First-principles data

Q: What does HSE give for RuAl5 (P-3m1)?
A: The density of electronic states g(E) within roughly 0.2 eV on either side of the Fermi level is 0.334 states/eV per atom.

Q: What does LDA give for In3AlP4 (Pm-3m, cubic)?
A: The density of electronic states g(E) within roughly 0.2 eV on either side of the Fermi level is 0.514 states/eV per atom.